First-principles data

compound; case; method; elevation of Sr relative to its starting height at an elapsed time of 10.14 fs [Å]; elevation of Sr relative to its starting height at an elapsed time of 21.35 fs [Å]; elevation of Sr relative to its starting height at an elapsed time of 33.5 fs [Å]; elevation of Sr relative to its starting height at an elapsed time of 44.71 fs [Å]; elevation of Sr relative to its starting height at an elapsed time of 60.47 fs [Å]; elevation of Sr relative to its starting height at an elapsed time of 78.47 fs [Å]
bare tetragonal SrTiO3(001), SrO-ended; recoil ejection of Sr from the surface, single trajectory, Sr bonded to 8 O atoms of the slab and 0.19 Å lower than the highest atom, given 11.77 eV of kinetic energy along the outward normal, 1.21 nm² supercell, T = 0 K; r²SCAN molecular dynamics; 0.51; 1.05; 1.58; 2.03; 2.56; 3.03